Calculated properties

Crystal	Symmetry	Case	Functional	Result
CdSe	No. 186	wurtzite structure, in shear on (0001) along [1-100], other stresses relaxed	r2SCAN meta-GGA	true stress in shear at 1.4% strain 0.18 GPa; true stress in shear at 3.5% strain 0.45 GPa; true stress in shear at 7% strain 0.88 GPa; true stress in shear at 10.5% strain 1.28 GPa; true stress in shear at 14% strain 1.62 GPa; true stress in shear at 17.5% strain 1.90 GPa
Ag$_{3}$Sn	No. 59	D0a structure, axes b < c < a, in shear on (010) along [001], other stresses relaxed	DFT (PBEsol)	true stress in shear at 11.6% strain 2.48 GPa; true stress in shear at 12.2% strain 2.46 GPa; true stress in shear at 13.1% strain 2.42 GPa; true stress in shear at 14% strain 2.31 GPa